Within r2SCAN molecular dynamics, the recoil ejection of Zr from the surface of clean m-ZrO2(-111) (kick along the outward normal to the Zr atom, which has 6 Zr-O bonds to the surface and lies 0.90 Å below the highest atom, 1.33 nm² cell at 0 K, one trajectory after a recoil of 18.23 eV, the departing fragment being the kicked atoms with any ligands that hung on them, less any that have broken away) is found to have a peak force opposing the fragment's departure of 8.44 eV/Å and an upward displacement of the departing fragment at the peak retarding force of 5.16 angstrom.